{"formula": "Ba3As6N8O6", "sg": "P-3, no. 147", "xc": "DFT-LDA", "remark": "doubtful", "hole conductivity effective mass (directional harmonic mean) [m_0]": 2.071}